Simulation summary

When Mo4FeCoB4 (molybdenum iron cobalt boride) (space group P4/m) (biaxially strained by -1% in the (110) plane) is calculated with r2SCAN+rVV10, the net spin moment is 0.34 μ_B/atom.
When MgFeO3 (magnesium iron oxide) (space group R-3) is calculated with r2SCAN, the net spin moment is 0.40 μ_B/atom.
We ran r2SCAN+rVV10 on SnVS3Se (space group P3m1) (at 6 GPa) and found that its net spin moment is 0.15 μ_B/atom.
We ran PBE+U on Na8VO6 (sodium vanadium oxide) (space group P1) and found that its net spin moment is 0.07 μ_B/atom.
When Nb3MoCo8 intermetallic (space group P-4m2) (external pressure of 3 GPa) is calculated with LDA, the net spin moment is 0.00 μ_B/atom.
We ran r2SCAN on MgCoGeO4 (space group Imma) and found that its net spin moment is 0.00 μ_B/atom.
When Cr2SbFeO6 (space group R3) is calculated with PBE+U, the net spin moment is 0.91 μ_B/atom.
We ran HSE06 on VFeTiO5 (vanadium iron titanium oxide) (space group Cm) and found that its net spin moment is 0.00 μ_B/atom.
In experiments on CrO2 (P42/mnm), the saturation moment per atom is 0.677 μB (extrapolated to 0 K). When fluorite-type chromium dioxide is calculated with HSEsol, the net spin moment is 0.67 μ_B/atom.
When HfVPtSe6 (hafnium vanadium platinum selenide) (space group P3m1) is calculated with LDA, the net spin moment is 0.13 μ_B/atom.
When orthorhombic vanadium(III) phosphate (space group Cmcm) is calculated with PBEsol (remark: not the ground state), the net spin moment is 0.33 μ_B/atom.
When SrCuCrF6 (strontium copper chromium fluoride) (space group P-31c) is calculated with PBE+U, the net spin moment is 0.33 μ_B/atom.
When Mg2MnZnO4 (magnesium manganese zinc oxide) (space group P4mm) is calculated with AM05 (remark: not the ground state), the net spin moment is 0.60 μ_B/atom.
When CoCuMo2 intermetallic (space group P4/mmm) (at the lattice parameters of CoCuAl2) is calculated with LAK, the net spin moment is 0.63 μ_B/atom.
When CoAg intermetallic (space group Cmmm) is calculated with PBEsol, the net spin moment is 0.83 μ_B/atom.
When NaFeS2 (sodium iron sulfide) (space group P4_12_12) is calculated with PBEsol, the net spin moment is 0.00 μ_B/atom.